crystal  space group  system  functional  remark  γus (normal relaxation only) [mJ/m²]
monoclinic gallium oxide (Ga2O3)  C2/m, #12  slip along [010] on the (100) plane, sheared between atomic layers spaced 1.82 Å, unit-cell edges in the order b < c < a  HSE06 on r2SCAN geometries  not checked against measurements  1331